| compound | space group | system | method | remark | result | measured |
|---|---|---|---|---|---|---|
| TiCo2Be | Fm-3m | - | r²SCAN | - | density 6.82 g/cm³; energy above competing phases -43 meV/atom; cohesive energy 4.83 eV/atom; states at Fermi level 0.08 per eV per atom | - |
| Ag3SbO4 | P2/c, monoclinic | - | HSE | - | calculated least direct gap 1.22 eV | - |
| MnCo2Ge(110) surface | Fm-3m, cubic | slab: large | r²SCAN | - | adsorption energy of H by r2SCAN -0.92 eV; adsorption energy of N by r2SCAN -0.95 eV; adsorption energy of H less that of N by r2SCAN 0.02 eV | - |
| Al2CuNaS4 | Pc, monoclinic | - | r2SCAN, averaged at 300 K, over all directions | - | mean hole mass 7.15 mₑ | - |
| AgRh2O4 | R-3m | - | r2SCAN+rVV10 | - | shear modulus 38 GPa; Young's modulus 103 GPa | - |
| Ag3S4O16 | P-1, triclinic | - | r²SCAN | - | density 3.59 g/cm³; energy above competing phases 40 meV/atom; cohesive energy 3.82 eV/atom | - |
| dimolybdenum nitride (Mo2N) | Cmcm, orthorhombic | - | r²SCAN | - | bulk modulus 324 GPa | Mo2N (phase not stated): bulk modulus = 301 GPa |
| KTl3Se2O6 | C2/m, monoclinic | - | HSE | - | energy of formation -0.97 eV/atom | - |
| HfPd5Mg6Br36(0001) surface | P321, trigonal | - | r²SCAN | - | surface energy 0.03 J/m2 | - |
| BaLa2GeSe2 | Pmma | - | r2SCAN+rVV10 | - | calculated band gap 0.00 eV | - |
| Tm2Te2Se | R-3m, rhombohedral | - | HSE | 4f levels left out | calculated band gap 1.44 eV | - |
| ScPdO2 | R-3m, rhombohedral | - | r²SCAN | - | energy of formation -2.43 eV/atom | - |
| GaAl3Te5 | R32 | - | HSE | - | calculated band gap 1.64 eV | - |
| pyrochlore gadolinium hafnate | - | - | HSE | - | calculated band gap 5.00 eV | - |
| InY3O5S | R3m, rhombohedral | - | HSE | - | calculated least direct gap 2.63 eV; calculated band gap with spin-orbit coupling 2.59 eV; density 5.37 g/cm³; energy above competing phases 59 meV/atom | - |
| Ca5Ba3Na2B6N12 | P-1, triclinic | - | r²SCAN | - | density 3.49 g/cm³; energy above competing phases 2 meV/atom; cohesive energy 5.29 eV/atom | - |
| In5Li2As3Te4 | I-4m2, tetragonal | - | r2SCAN+rVV10 | - | bulk modulus 39 GPa | - |
| Ta3CoSe6 | P6322, hexagonal | - | r²SCAN | - | shear modulus 55 GPa; Young's modulus 134 GPa | - |
| LiCuMgGeS4 | I-4 | - | the study of doping limits (r2SCAN, against HSE06's band edges) | - | p-type doping limit above the valence-band top 0.74 eV; n-type doping limit below the conduction-band bottom 1.23 eV; lower doping limit 0.74 eV | - |
| NaLa4Pd15 | R-3m | - | r²SCAN | - | shear modulus 42 GPa; Young's modulus 112 GPa | - |
| Mg5Pt6In | P4/mmm | - | GGA-PBEsol | - | bulk modulus 142 GPa | - |
| Rb4SeS | P4/mmm | (101) surface | HSE06, as a correction to r2SCAN+rVV10 | - | ionisation energy by HSE06 3.46 eV; electron affinity by HSE06 at the most stable face 0.65 eV | - |
| HfC3 | P-3, trigonal | - | r²SCAN | - | density 8.78 g/cm³; energy above competing phases 204 meV/atom; cohesive energy 7.66 eV/atom; states at Fermi level 0.18 per eV per atom | - |
| BiGe7O15F | P1, triclinic | spin-restricted | HSE | - | volume 17.4 Å³/atom | - |
| germanium dioxide (GeO2) | I4/m, tetragonal | - | r²SCAN | - | bulk modulus 206 GPa | GeO2 (tetragonal, P42/mnm): bulk modulus = 259 GPa |
| Sn6Mn6Ca | P6/mmm, hexagonal | - | r²SCAN | - | largest atomic moment 3.77 μB; magnetisation 0.00 T; size of the spin polarisation at Fermi level 0.00 %; lead of parallel spins over the best other order -21 meV per magnetic atom | - |
| Cs4Mg3GeI12 | R-3m | (11-26) surface | r2SCAN+rVV10 | - | surface energy 0.22 J/m2 | - |
| W8CoAl | Cmmm | - | r²SCAN | - | density 16.91 g/cm³; energy above competing phases 119 meV/atom; cohesive energy 7.20 eV/atom; states at Fermi level 0.29 per eV per atom | - |
| Al18AsN17 | Fmm2, orthorhombic | - | r²SCAN | - | shear modulus 120 GPa; Young's modulus 299 GPa | - |
| MgAs(011) surface | Pbca, orthorhombic | - | r²SCAN | - | surface energy 0.71 J/m2 | - |
| GaZr4P2Te4 | Pmma | - | r²SCAN | - | energy of formation -1.14 eV/atom | - |
| VCuCs2Se4 | Fddd, orthorhombic | - | r2SCAN+rVV10 | - | density 4.59 g/cm³; energy above competing phases -16 meV/atom; cohesive energy 3.78 eV/atom | - |